Computed values

crystal	symmetry	method	result
YB₄ (yttrium tetraboride)	No. 127	r²SCAN	field gradient Vzz (Y) -2.02 ×10²¹ V/m²; field gradient's asymmetry (Y) 0.74
Fe5Ni2Pt	I4/mmm	r²SCAN	states at Fermi level with spin-orbit coupling 0.59 per eV per atom; cohesive energy with spin-orbit coupling 4.79 eV/atom